RbNdSe4 (space group P4/nbm, #125)
functional: r2SCAN+rVV10
valence-band hole effective mass within the ab plane: 0.31 mₑ

Dy4Rh7Ge6 (space group Im-3m)
functional: DFT (r2SCAN)
imaginary part of the interband dielectric function at 0.5 eV: 63
imaginary part of the interband dielectric function at 0.75 eV: 25
imaginary part of the interband dielectric function at 1 eV: 15
imaginary part of the interband dielectric function at 1.25 eV: 15
imaginary part of the interband dielectric function at 1.5 eV: 22
imaginary part of the interband dielectric function at 2 eV: 29

LaCoGa2 (space group Cmmm)
functional: DFT (r2SCAN)
La 5d projected DOS at the Fermi level (states/eV per La atom): 0.59
La 4f projected DOS at the Fermi level (states/eV per La atom): 0.074
Co 3d projected DOS at the Fermi level (states/eV per Co atom): 0.79
Ga 4s projected DOS at the Fermi level (states/eV per Ga atom): 0.013
Ga 4p projected DOS at the Fermi level (states/eV per Ga atom): 0.37

AgCu3S3 (space group R-3, #148)
functional: DFT (r2SCAN)
bare Drude plasma energy: 2.76 eV
lowest of the three principal unscreened plasma energies: 2.15 eV
ħω of the lowest plasmon: 1.98 eV
width Δ(ħω) of the transparency band above the plasmon: 0.14 eV
solar absorptance α_s (opaque): 53 %
visible light transmittance of a 10 nm film: 82 %